First-principles data

interstitial O in amorphous In-Ga-Zn oxide (In:Ga:Zn = 10:1:1), at a site where it rests at charge 0 as a peroxide ion, with O bonded to In at 2.29 Å, In at 2.37 Å, and O bonded to Zn at 2.07 Å, In at 2.18 Å, In at 2.30 Å, Fermi level at the conduction band minimum, against ½O2
functional: HSE06 (relaxed in HSE06)
remark: a learned potential made the glass; not checked against measurements, and a related check on crystals missed; one site in one model
formation energy (charge 0): 1.11 eV
formation energy (charge -1): 0.45 eV
formation energy (charge -2): -0.25 eV

interstitial O in amorphous In-Zn oxide (In:Zn = 2:1), at a site where it rests at charge 0 as a peroxide ion, with O bonded to In at 2.21 Å, In at 2.27 Å, In at 2.27 Å, and O bonded to In at 2.09 Å, In at 2.36 Å, In at 2.64 Å, Fermi level at the conduction band minimum, against ½O2
functional: r²SCAN
remark: a learned potential made the glass; not checked against measurements, and a related check on crystals missed; a single hole may be bound too weakly; one site in one model
formation energy (charge -1): 0.26 eV